{"compound": "DEA of free Rh(CO)(NH3) molecules forming neutral CO plus Rh(NH3)⁻ as a weakly bound cluster of its pieces", "method": "ωB97M-V//ωB97X-D3(BJ)", "remark": "not checked against measurements", "thermochemical onset at 0 K [eV]": 2.18}
{"compound": "the gas-phase dissociative electron attachment e⁻ + SeCl(OtBu) → Se(OtBu) + Cl⁻", "method": "PBE0-D3(BJ)//ωB97X-D3(BJ)", "remark": "not checked against measurements", "thermochemical onset at 0 K [eV]": -0.85}
{"compound": "gas-phase ion-pair formation e⁻ + LaH(NMe2)2 → La(NMe2)2⁺ + H⁻ + e⁻", "method": "CCSD(T)//ωB97X-D3(BJ)", "remark": "not checked against measurements", "thermochemical onset at 0 K [eV]": 6.76}
{"compound": "the gas-phase ion-pair formation e⁻ + Cr(C6H6)(CO)2 → Cr(C6H6)(CO)⁻ + CO⁺ + e⁻", "method": "PBE0-D3(BJ)//ωB97X-D3(BJ)", "remark": "not checked against measurements; a ground state's spin is unsure", "thermochemical onset at 0 K [eV]": 15.34}
{"compound": "gas-phase ion-pair formation e⁻ + GaH(NMe2) → GaH⁻ + NMe2⁺ (rearranged) + e⁻", "method": "PBE0-D3(BJ)//ωB97X-D3(BJ)", "remark": "not checked against measurements", "thermochemical onset at 0 K [eV]": 7.31}
{"compound": "gas-phase dissociative ionization e⁻ + P(NH2)(OtBu)2 → P(OtBu)2 + NH2⁺ + 2 e⁻", "method": "PBE0-D3(BJ)//ωB97X-D3(BJ)", "remark": "not checked against measurements", "thermochemical onset at 0 K [eV]": 14.56}
{"compound": "gas-phase dissociative ionization e⁻ + Ga(NMe2) → Ga + NMe2⁺ (rearranged) + 2 e⁻", "method": "PBE0-D3(BJ)//ωB97X-D3(BJ)", "remark": "not checked against measurements", "thermochemical onset at 0 K [eV]": 8.89}
{"compound": "gas-phase dissociative ionization e⁻ + ScPhCl2 → ScCl2 + Ph⁺ + 2 e⁻", "method": "ωB97M-V//ωB97X-D3(BJ)", "remark": "not checked against measurements; unsure, as CCSD(T) disagrees", "thermochemical onset at 0 K [eV]": 11.51}
{"compound": "gas-phase dissociative ionization e⁻ + MnCp(CO)(OH2) → Mn(CO)(OH2)⁺ + Cp + 2 e⁻", "method": "PBE0-D3(BJ)//ωB97X-D3(BJ)", "remark": "not checked against measurements; a ground state's spin is unsure", "thermochemical onset at 0 K [eV]": 8.88}
{"compound": "gas-phase dissociative electron attachment e⁻ + CoCp(C2Me2) → CoCp⁻ + MeC≡CMe", "system": "C2Me2: 2-butyne", "method": "PBE0-D3(BJ)//ωB97X-D3(BJ)", "remark": "not checked against measurements; a ground state's spin is unsure; a structure keeps a stray imaginary mode", "thermochemical onset at 0 K [eV]": 1.29}
{"compound": "fragmentation of the vapor-phase tetrahydrofuran adduct LaCl3·THF on electron capture into a neutral chlorine atom and [LaCl2·THF]⁻ (a cluster of weakly bound fragments)", "system": "thf: tetrahydrofuran", "method": "ωB97M-V//ωB97X-D3(BJ)", "remark": "not checked against measurements", "thermochemical onset at 0 K [eV]": 5.25}
{"compound": "gas-phase dissociative electron attachment e⁻ + Cu(nacnac)(SMe2) → Cu(SMe2)⁻ (as loosely held pieces) + nacnac", "system": "nacnac: N,N'-dimethyl-2,4-pentanediiminato", "method": "r²SCAN-D4//ωB97X-D3(BJ)", "remark": "not checked against measurements; a ground state's spin is unsure", "thermochemical onset at 0 K [eV]": 3.33}
{"compound": "gas-phase dissociative electron attachment e⁻ + Ta(CH2SiMe3)Cl4 → TaCl4⁻ + CH2SiMe3", "method": "r²SCAN-D4//ωB97X-D3(BJ)", "remark": "not checked against measurements; a ground state's spin is unsure", "thermochemical onset at 0 K [eV]": 0.80}
{"compound": "gas-phase dissociative ionization e⁻ + Pt(C2Me2)(CO)2 → Pt(C2Me2)(CO)⁺ + CO + 2 e⁻", "system": "C2Me2: 2-butyne", "method": "ωB97M-V//ωB97X-D3(BJ)", "remark": "not checked against measurements; far from the other functionals", "thermochemical onset at 0 K [eV]": 9.03}
{"compound": "gas-phase ion-pair formation e⁻ + VCl3(NHtBu) → VCl2(NHtBu)⁺ + Cl⁻ + e⁻", "method": "r²SCAN-D4//ωB97X-D3(BJ)", "remark": "not checked against measurements", "thermochemical onset at 0 K [eV]": 7.69}
{"compound": "gas-phase dissociative electron attachment e⁻ + AuCl(PMe3) → Au(PMe3)⁻ (as loosely held pieces) + Cl", "method": "CCSD(T)//ωB97X-D3(BJ)", "remark": "not checked against measurements", "thermochemical onset at 0 K [eV]": 3.28}